Simulation summary

r²SCAN gives the (311) surface of Th5Rh2 (space group C2/c) a WF of 3.31 eV.
r²SCAN predicts that the (001) surface plane of In4Ag8Sr (space group I4/mmm, #139) has a WF of 4.01 eV.
r²SCAN gives the (100) surface plane of Ga9Pd2Ca3 (space group Immm, #71) a WF of 3.98 eV.
r2SCAN+rVV10 gives the (10-17) surface plane of Hf4UC5 (space group R-3m, #166) a WF of 3.54 eV.
r²SCAN gives the (110) surface plane of Pd5Sc2Ge3 (space group Cmc2_1, #36) a WF of 3.91 eV.
r2SCAN+rVV10 gives the (0001) surface of Gd2SBr2 (space group R-3m) a WF of 3.95 eV.
r2SCAN+rVV10 predicts that the (21-30) surface of Ti5CuBi3 (space group P63/mcm) has a WF of 4.12 eV.
r²SCAN gives the (011) surface plane of FeW2B2 (space group Immm, #71) a WF of 4.23 eV.